{"formula": "tetragonal CdY2Ag", "sg": "P4/mmm, #123", "case": "-1.2% isotropic strain within the (001) plane", "xc": "hybrid DFT (HSE06)", "volume [Å³ per atom]": 25.0}